DFT results

At the ωB97M-V//r2SCAN+rVV10 level, the reaction O-H* + Cr(acac)3 → O-Cr(acac)2* + Hacac (first ligand exchange) on low-cristobalite SiO2(101) with 4.9 single silanol groups per square nanometre (1.63 nm² cell) (remark: not checked against measurements; a structure isn't fully relaxed) shows a precursor-state adsorption energy before reaction (negative = bound) of -1.53 eV, an E_rxn (separated products vs. separated reactants) of 0.13 eV, a reaction energy from separated reactants to separated products, best site found of -0.56 eV and a reaction energy from separated reactants to adsorbed products, before desorption of -1.40 eV.